Simulation summary

compound, case, method, remark, result
"CH2 adsorption on OH- and H-covered Si(100)-2×1, one OH and one H per dimer, all OH on the same side of the row", associative (non-dissociative) adsorption at 0.85 nm⁻², r2SCAN+rVV10, "not checked against measurements; at best metastable, as a reacted form is lower in r2SCAN+rVV10; a bond of the surface opens", adsorption energy (negative if bound) -1.65 eV
SiMe3(OEt) adsorbed on amorphous SiO2 with 4.1 Si-CH3 per nm², associative (non-dissociative) adsorption at 0.69 nm⁻², HSE06-D3//r2SCAN+rVV10, "not checked against measurements; one small patch, and a learned potential made the glass", adsorption energy (negative if bound) -0.68 eV
H2S on fluorinated monoclinic ZrO2(-111) with 18.0 F/nm², associative (non-dissociative) adsorption at 0.75 nm⁻², RPBE-D3//r2SCAN+rVV10, "not checked against measurements; the surface is metastable, as it has a lower form; a bond of the surface opens", adsorption energy (negative if bound) -0.41 eV
MoBr3 on the Mo/Si-terminated (110) surface of tetragonal MoSi2, -, RPBE//rev-vdW-DF2, the same calculation in rev-vdW-DF2 missed its lab check, "adsorption energy (negative if bound) -3.36 eV; formation energy (against Mo(s), HBr(g) and H2(g)) -3.01 eV"
Ru(acac)3 adsorbed on β-Si3N4(0001) with 6.0 F and 6.0 NH per nm², "coverage 0.67 per nm², intact", ωB97M-V//r2SCAN+rVV10, not checked against measurements, adsorption energy (negative if bound) -0.80 eV
adsorbed SiCl2 on Mo(110), -, optB88-vdW//rev-vdW-DF2, the same calculation in rev-vdW-DF2 missed its lab check, "adsorption energy (negative if bound) -2.98 eV; formation energy (against HCl(g), SiH4(g) and H2(g)) -3.23 eV"
SiBr4 adsorbed on amorphous HfO2 with 6.7 OH per nm², "coverage 0.84 per nm², intact", ωB97M-V//r2SCAN+rVV10, "not checked against measurements; one small patch, and a learned potential made the glass; at best metastable, as a reacted form is lower in r2SCAN+rVV10", adsorption energy (negative if bound) -1.65 eV
RuO4 on NH-precovered Ru(0001) (7.9 NH/nm²), simulation cell of 1.02 nm² in the surface plane, r2SCAN+rVV10//rev-vdW-DF2, "the same calculation in rev-vdW-DF2 missed its lab check on clean surfaces; the layer rearranges into a higher form than its reference, and a lower one may exist; an adsorbed state may be short-lived", adsorption energy (negative if bound) -4.37 eV
"H2 adsorbed on hydroxylated rutile SnO2(110), with 4.7 terminal OH and 4.7 bridging OH per nm²", "coverage 0.78 per nm², intact", rev-vdW-DF2//r2SCAN+rVV10, not checked against measurements; depends on the slab's thickness, adsorption energy (negative if bound) -0.06 eV
"BCl3 adsorbed on hydroxylated bixbyite In2O3(111), with 3.4 bridging OH per nm²", "coverage 0.56 per nm², intact", r2SCAN+rVV10, not checked against measurements, adsorption energy (negative if bound) -2.49 eV
SiCl2 adsorbate on non-crystalline Al2O3 with an areal density of 7.2 OH groups per nm², associative (non-dissociative) adsorption at 0.90 nm⁻², ωB97M-V//r2SCAN+rVV10, "not checked against measurements; one small patch, and a learned potential made the glass; the surface is metastable, as it has a lower form; at best metastable, as a reacted form is lower in r2SCAN+rVV10; a bond of the surface opens", adsorption energy (negative if bound) -1.94 eV
ZrCp(NMe2)3 adsorbed on bare Cu(111), associative (non-dissociative) adsorption at 0.67 nm⁻², rev-vdW-DF2, the same calculation in r2SCAN+rVV10 missed its lab check, adsorption energy (negative if bound) -1.19 eV
"SiMe2Cl2 adsorbed on Ir(111), with a quarter layer of O in fcc hollows (2×2)", associative (non-dissociative) adsorption at 0.98 nm⁻², rev-vdW-DF2, "not checked against measurements; at best metastable, as a reacted form is lower in r2SCAN+rVV10", adsorption energy (negative if bound) -0.69 eV
InCp adsorbed on amorphous InGaZnO4 with 6.9 OH per nm², "coverage 0.86 per nm², intact", RPBE-D3//r2SCAN+rVV10, "not checked against measurements; partly dissociated, with a bond stretched by over 18%; one small patch, and a learned potential made the glass; the surface is metastable, as it has a lower form", adsorption energy (negative if bound) -0.74 eV
CH2CCH2 adsorbed on Si-terminated tetragonal WSi2(112), -, optB88-vdW//rev-vdW-DF2, the same calculation in rev-vdW-DF2 missed its lab check, adsorption energy (negative if bound) -1.95 eV; formation energy (against CH4(g) and H2(g)) 2.69 eV
BF3/h-BN (freestanding monolayer), associative (non-dissociative) adsorption at 0.74 nm⁻², rev-vdW-DF2//r2SCAN+rVV10, not checked against measurements, adsorption energy (negative if bound) -0.21 eV